Simulation summary

crystal & theory & remark & result \\
\hline
a single Ir adatom at a B step (with a triangular microfacet) of fcc Co(111) & transition-state theory on RPBE & the same calculation in r2SCAN+rVV10 missed its lab check on barriers; the adatom is metastable, as it's lower once it enters or rearranges the surface & rate per path of hopping on the terrace (25 °C) 1e+10 s⁻¹; rate per path of hopping on the terrace (100 °C) 2.9e+10 s⁻¹ \\
a single Sb adatom at a B step (with a triangular microfacet) of Rh(111) & transition-state theory on PBEsol & the same calculation in r2SCAN+rVV10 missed its lab check on barriers & rate per path of hopping on the terrace (25 °C) 2.2e+08 s⁻¹; rate per path of hopping on the terrace (100 °C) 1.4e+09 s⁻¹; rate per path of hopping on the terrace (250 °C) 1.1e+10 s⁻¹; rate per path of hopping on the terrace (400 °C) 3.5e+10 s⁻¹ \\
isolated Bi adatom at the B-type step (triangular microfacet) on Ag(111) & transition-state theory on r2SCAN+rVV10 & this method missed its lab check on barriers; only a scale, as the barrier is under 3 kT & rate per path of hopping on the terrace (25 °C) 3.9e+11 s⁻¹; rate per path of hopping on the terrace (100 °C) 4.9e+11 s⁻¹; rate per path of hopping on the terrace (250 °C) 6.3e+11 s⁻¹; rate per path of hopping on the terrace (400 °C) 7.3e+11 s⁻¹ \\
stepped W(110) surface with a single Fe adatom at a close-packed step & transition-state theory on PBEsol with r2SCAN+rVV10's prefactor & the same calculation in r2SCAN+rVV10 missed its lab check on barriers & rate per path of hopping on the terrace (25 °C) 62 s⁻¹; rate per path of hopping on the terrace (100 °C) 7600 s⁻¹; rate per path of hopping on the terrace (250 °C) 1.8e+06 s⁻¹; rate per path of hopping on the terrace (400 °C) 3.8e+07 s⁻¹ \\
isolated In adatom at the B-type step (triangular microfacet) on Hf(0001) & transition-state theory on r2SCAN+rVV10 with PBEsol's prefactor & this method missed its lab check on barriers; the slab's magnetism may be an artefact & rate per path of hopping on the terrace (25 °C) 7.2e+08 s⁻¹; rate per path of hopping on the terrace (100 °C) 3.7e+09 s⁻¹; rate per path of hopping on the terrace (250 °C) 2.4e+10 s⁻¹; rate per path of hopping on the terrace (400 °C) 6.6e+10 s⁻¹ \\
single Ag atom adsorbed at an A-type, square-microfaceted step of Au(111) & transition-state theory on r2SCAN+rVV10 & this method missed its lab check on barriers & rate per path of hopping on the terrace (25 °C) 2e+10 s⁻¹; rate per path of hopping on the terrace (100 °C) 4.6e+10 s⁻¹ \\
isolated Pd adatom at the B-type step (triangular microfacet) on Ru(0001) & transition-state theory on RPBE with PBEsol's prefactor & the same calculation in r2SCAN+rVV10 missed its lab check on barriers; only a scale, as the barrier is under 3 kT & rate per path of hopping on the terrace (400 °C) 1e+11 s⁻¹ \\
single Rh atom adsorbed at an A-type, square-microfaceted step of Ni(111) & transition-state theory on r2SCAN+rVV10 with RPBE's prefactor & this method missed its lab check on barriers; only a scale, as the barrier is under 3 kT & rate per path of hopping on the terrace (25 °C) 1.1e+12 s⁻¹; rate per path of hopping on the terrace (100 °C) 1.2e+12 s⁻¹; rate per path of hopping on the terrace (250 °C) 1.4e+12 s⁻¹; rate per path of hopping on the terrace (400 °C) 1.5e+12 s⁻¹ \\
single Pd atom adsorbed at an A-type, square-microfaceted step of Ti(0001) & transition-state theory on RPBE with PBEsol's prefactor & the same calculation in r2SCAN+rVV10 missed its lab check on barriers & rate per path of hopping on the terrace (25 °C) 1.5e+09 s⁻¹; rate per path of hopping on the terrace (100 °C) 6.4e+09 s⁻¹; rate per path of hopping on the terrace (250 °C) 3.4e+10 s⁻¹; rate per path of hopping on the terrace (400 °C) 8.7e+10 s⁻¹ \\
single Ta atom adsorbed at an A-type, square-microfaceted step of Pt(111) & transition-state theory on r2SCAN+rVV10 with PBEsol's prefactor & this method missed its lab check on barriers; the adatom is metastable, as it's lower once it enters or rearranges the surface; the slab's magnetism may be an artefact; only a scale, as the barrier is under 3 kT & rate per path of hopping on the terrace (250 °C) 1.8e+11 s⁻¹; rate per path of hopping on the terrace (400 °C) 3.4e+11 s⁻¹ \\
isolated Ir adatom at the B-type step (triangular microfacet) on Pd(111) & transition-state theory on PBEsol & the same calculation in r2SCAN+rVV10 missed its lab check on barriers; the adatom is metastable, as it's lower once it enters or rearranges the surface; only a scale, as the barrier is under 3 kT & rate per path of hopping on the terrace (25 °C) 1.1e+11 s⁻¹; rate per path of hopping on the terrace (100 °C) 2e+11 s⁻¹; rate per path of hopping on the terrace (250 °C) 4e+11 s⁻¹; rate per path of hopping on the terrace (400 °C) 5.8e+11 s⁻¹ \\